Crystal	Symmetry	Case	Theory	Remark	A_iso(¹⁰³Rh) [MHz]	Anisotropic ¹⁰³Rh hyperfine constant b (A∥ = a + 2b) [MHz]
ZnGaInO₄	P2/m, No. 10	Rh incorporated on the Ga sublattice, Ga and Zn ordered in rows, charge 0, spin 1, about Cs symmetry, nucleus: Rh with 5 O at 2.01 to 2.05 Å, part of the defect and with the most spin	PBEsol on HSE06 geometries	transition-metal guests' couplings missed their lab check; the orbital term is left out, and may be large	31.5	22.3
monoclinic HfO₂	P2₁/c, No. 14	interstitial Rh, charge 0, spin 1/2, about C1 symmetry, nucleus: Rh with 5 O at 2.11 to 2.44 Å and 2 Hf at 2.46 to 2.52 Å, part of the defect and with the most spin	HSE06	transition-metal guests' couplings missed their lab check; this charge is never the stable one; the orbital term is left out, and may be large	110	24.6
rutile TiO₂	-	Rh incorporated on the Ti sublattice, charge +1, spin 1, about Cs symmetry, nucleus: Rh with 6 O at 1.82 to 1.99 Å, part of the defect and with the most spin	DD-PBE0 on HSE06 geometries	transition-metal guests' couplings missed their lab check; the orbital term is left out, and may be large	33.0	-9.77
ZnO	-	Rh incorporated on the Zn sublattice, charge +1, spin 1, about C3v symmetry, nucleus: Rh with 5 O at 2.04 to 2.08 Å, part of the defect and with the most spin	PBEsol on HSE06 geometries	transition-metal guests' couplings missed their lab check; the orbital term is left out, and may be large	29.9	22.3